Calculated properties

When strontium chromate (space group I41/amd) is calculated with MACE-MPA-0 (machine-learned potential), the elastic constant C44 is 20.44 GPa, the Poisson's ratio (Hill average) is 0.374, the longitudinal speed of sound in a polycrystal is 4.658 km/s, the transverse speed of sound in a polycrystal is 2.087 km/s and the elastic Debye temperature is 277.2 K.
We ran PET-MAD-S 1.6 (machine-learned potential) on MgHgS2 (space group P4/mmm) and found that its elastic constant C44 is 33.08 GPa.